DFT results

Task: estimate the rev-vdW-DF2 result for Ru in place of one Ni atom 1.4 Å below the Al-terminated NiAl(100) surface.
Answer: Ru z-coordinate relative to the top atoms of the clean slab (positive towards vacuum) -1.18 Å, off-site displacement of Ru 0.18 Å, shortest Ru–Al distance 2.47 Å, shortest Ru–Ni distance 2.87 Å, AIM atomic charge q_Ru -2.79 e and maximum relaxation distance of any host atom 0.12 Å